Simulation summary

With ωB97M-V/SMD//B3LYP-D4 with no outer waters, we obtain for aqueous [Ca(C2H4NO2)(H2O)5]⁺ (pentagonal bipyramidal, singlet, ligand bound by 2 carboxyl O; ligand, in any protonation state: glycinate) a Wiberg bond order of the Ca–O(carboxyl) bond of 0.06 and a Ca–O(H2O) WBI of 0.06.